DFT-r2SCAN predicts that PtIr$_2$Cu$_3$ (No. 187) (+0.75% biaxial strain in the (0001) plane) has a strain component in the direction normal to (0001) of -0.622 %.

DFT-r2SCAN gives GeSi3 (P-6m2) (-3% biaxial strain in the (0001) plane) a strain component in the direction normal to (0001) of 0.962 %.

r²SCAN+D3(BJ) predicts that In$_3$GaSe$_4$ (No. 160) (+3% biaxial strain in the (0001) plane) has a strain component in the direction normal to (0001) of -2.280 %.

r²SCAN+rVV10 predicts that GeSe$_2$ (No. 186) (-4.5% biaxial strain in the (0001) plane) has a strain component in the direction normal to (0001) of 3.099 %.

DFT-HSE06 predicts that Zn$_6$S$_3$Se$_2$Te (No. 156) (+0.75% biaxial strain in the (0001) plane) has a strain component in the direction normal to (0001) of -0.436 %.

DFT-r2SCAN predicts that InGa$_4$P$_3$Sb$_2$ (No. 160) (+3% biaxial strain in the (0001) plane) has a strain component in the direction normal to (0001) of -1.320 %.

DFT-r2SCAN predicts that HgCd$_4$SeTe$_4$ (No. 160) (-0.75% biaxial strain in the (0001) plane) has a strain component in the direction normal to (0001) of 0.624 %.

DFT-HSE06 gives In$_2$Al$_2$P$_3$As (No. 160) (-1.5% biaxial strain in the (0001) plane) a strain component in the direction normal to (0001) of 0.828 %.

DFT-r2SCAN gives Sc$_2$ZnAl$_3$ (No. 166) (+1.5% biaxial strain in the (0001) plane) a strain component in the direction normal to (0001) of -0.608 %.

DFT-r2SCAN predicts that Sc$_3$In$_3$GaN$_7$ (No. 160) (+0.5% biaxial strain in the (0001) plane) has a strain component in the direction normal to (0001) of -0.232 %.

DFT-r2SCAN predicts that SnGe2C (R3m) (-1% biaxial strain in the (0001) plane) has a strain component in the direction normal to (0001) of 0.322 %.

DFT-r2SCAN gives A-type Y$_2$O$_3$ (+2.4% biaxial strain in the (0001) plane) a strain component in the direction normal to (0001) of -2.686 %.